We ran DFT-r2SCAN on Cs2 Ge1 P2 (space group Ibam, No. 72) (ε_biax = -1.2% in the (100) plane) and found that its volume is 34.2 Å³ per atom.
When N1 Zn2 (space group Pnnm, No. 58) (using the Co2N cell parameters) is calculated with BLYP, the density of states within about 0.2 eV of the Fermi level is 0.331 states/eV per atom.
We ran MACE-MPA-0 (machine-learned potential) on hexagonal diamond Sn (space group P63/mmc, No. 194) (-1.5% (0001) biaxial strain, out-of-plane dimension fixed) and found that its energy relative to the unstrained cell is 4.458 meV/atom and its mean in-plane stress, positive in tension is -1.402 GPa.
When Cd2 Mg1 Se3 (space group Cmc21, No. 36) (ε_biax = -2% in the (001) plane) is calculated with PET-OMAD-S (machine-learned potential), the lowest optical phonon at the zone centre (negative if imaginary) is 31.35 cm⁻¹.
We ran DFT-HSE06 on Br2 Cl4 K2 Mn1 (space group I4/mmm, No. 139) (+2.4% (001) biaxial strain, out-of-plane dimension fixed) (remark: without LO-TO splitting) and found that its top optical phonon is 353 cm⁻¹.
We ran BEEF-vdW on Al1 Fe1 H6 (space group R-3, No. 148) and found that its energy of formation is 0.27 eV per atom.
We ran DFT-r2SCAN on CoGaS (space group Pmn21) (remark: without LO-TO splitting) and found that its top optical phonon is 421 cm⁻¹.
When Ge2 Ir1 La1 Pd1 (space group I-4m2, No. 119) is calculated with DFT-r2SCAN, the energy of formation is -0.81 eV per atom.
We ran r²SCAN0 on Cl4 Cs2 Rb1 Tl1 (space group I4/mmm, No. 139) (under uniaxial strain of +2% in the [001] direction, other dimensions fixed) and found that its theoretical band gap is 5.97 eV.
When Bi1 Cu3 S2 Te2 (space group Cmm2, No. 35) is calculated with DFT-PBEsol, the volume is 22.2 Å³ per atom.
We ran DFT-r2SCAN on Al1 Co4 Ti3 (space group Im-3m, No. 229) (using the Co4Ti3Fe cell parameters) and found that its theoretical band gap is 0.00 eV.
We ran DFT-PBEsol on elpasolite Cs2NaYBr6 (remark: without LO-TO splitting) and found that its top optical phonon is 202 cm⁻¹.